Calculated properties

BaPbSn2O6 in P4/mmm was studied in DFT-PBEsol, where its E_f equals -1.9 eV/atom.